## B substituting for Si in plane 2 (site 2, 4 Si neighbors) at the a-Ni0.50Si0.50/Si interface, sample 3
r²SCAN (our DFT code, on VASP's structure) results
segregation energy from the bulk: -0.12 eV
shift of the electron barrier: 0.302 eV

## In substituting for Si in plane 2 (site 1, 4 Si neighbors) at the a-Ti0.33Si0.67/Si interface, sample 2
r²SCAN (our DFT code, unrelaxed, k points: 2, spin orbit: False) results
segregation energy from the bulk: -0.05 eV
shift of the electron barrier: 0.348 eV

## a-Ti0.50Si0.50/Si contact sample #1 with Si-site As in the film (site #1, neighbors 4 × Ti, 1 × Si)
HSE06 (VASP, unrelaxed, k points: 2) results
segregation energy from the bulk: -1.07 eV
shift of the electron barrier: -0.056 eV

## substitutional boron impurity at the amorphous-Hf0.50Si0.50-on-Si contact (sample 3, atomic plane 1, Si site 2, first shell of 3 Hf and 3 Si)
r²SCAN (VASP, unrelaxed, spin orbit: False) results
segregation energy from the bulk: -1.30 eV
shift of the electron barrier: 0.097 eV

## B substituting for Si in plane 5 (site 2, 4 Si neighbors) at the a-Ti0.50Si0.50/Si interface, sample 10
r²SCAN (our DFT code, on VASP's structure) results
segregation energy from the bulk: -0.32 eV
shift of the electron barrier: 1.095 eV

## P for Si in plane 3 (site 1, with 1 Ge and 3 Si as neighbours) at a contact of amorphous Ti0.50(Si,Ge)0.50 on Si0.5Ge0.5, wide sample 10
r²SCAN (VASP, unrelaxed) results
segregation energy from the bulk: -0.72 eV
shift of the electron barrier: -0.341 eV

## Se for Si in plane 1 (site 1, with 1 Ge and 3 Si as neighbours) at a contact of amorphous Ti0.50(Si,Ge)0.50 on Si0.5Ge0.5, wide sample 6
HSE06+SOC results
segregation energy from the bulk: -1.79 eV
shift of the electron barrier: -0.300 eV

## Si0.5Ge0.5 contacted by amorphous Ti0.50(Si,Ge)0.50 with indium substituted for germanium at site 11 of the film (adjacent to 4 Ti, 2 Ge and 1 Si, wide sample 4)
r²SCAN (VASP, relaxed) results
segregation energy from the bulk: -0.91 eV
shift of the electron barrier: 0.016 eV
volume added by the dopant: 6.16 Å³

## a-Y0.33Si0.67/Si contact sample #4 with Si-site As in the film (site #3, neighbors 3 × Y, 3 × Si)
r²SCAN (our DFT code, on VASP's structure) results
segregation energy from the bulk: -1.26 eV
shift of the electron barrier: 0.097 eV

## P substituting for Si in plane 2 (site 1, 4 Si neighbors) at the a-Ni0.50Si0.50/Si interface, sample 3
r²SCAN (our DFT code, unrelaxed, k points: 2) results
segregation energy from the bulk: -0.92 eV
shift of the electron barrier: -0.639 eV

## Ga substituting for Si in atomic layer 1 (site 1, coordinated by 3 Ti, 2 Ge and 1 Si) in sample 3 of an amorphous Ti0.62(Si,Ge)0.38 contact on Si0.5Ge0.5
r²SCAN (our DFT code, on VASP's structure) results
segregation energy from the bulk: -0.57 eV
shift of the electron barrier: -0.025 eV

## Al-doped a-Ti0.50(Si,Ge)0.50/Si0.5Ge0.5 contact (sample 9, dopant on Ge site 4 in plane 1, next to 3 Ti, 2 Ge and 1 Si)
HSE06+SOC results
segregation energy from the bulk: -0.71 eV
shift of the electron barrier: 0.185 eV

## B for Si in plane 2 (site 1, with 2 Ge and 2 Si as neighbours) at a contact of amorphous Ti0.33(Si,Ge)0.67 on Si0.5Ge0.5, sample 2
r²SCAN (our DFT code, on VASP's structure) results
segregation energy from the bulk: 0.13 eV
shift of the electron barrier: 0.320 eV

## Sb substituting for Si in atomic layer 2 (site 3, coordinated by 1 Ti, 2 Ge and 2 Si) in sample 2 of an amorphous Ti0.62(Si,Ge)0.38 contact on Si0.5Ge0.5
HSE06+SOC results
segregation energy from the bulk: -1.64 eV
shift of the electron barrier: -0.015 eV

## substitutional Al on Si site 3 of plane 5, with 4 Si nearest neighbors, in wide sample 3 of an amorphous Ti0.50Si0.50 contact to Si
r²SCAN (VASP, unrelaxed, k points: 3) results
segregation energy from the bulk: -0.69 eV
shift of the electron barrier: 0.417 eV

## substitutional P on Si site 7 of plane 4, with 4 Si nearest neighbors, in wide sample 5 of an amorphous Ti0.50Si0.50 contact to Si
HSE06+SOC results
segregation energy from the bulk: -0.5 eV
shift of the electron barrier: -0.521 eV